Calculated properties

1. ZrTa2N(001) surface (space group P4/nmm, No. 129): DFT (r2SCAN) (remark: on (001), O next to Zr, H to N and Zr) kinetic barrier to dissociation of surface-bound H2O with the r2SCAN meta-GGA 0.19 eV, ETS for H2O dissociation in r2SCAN -0.499 eV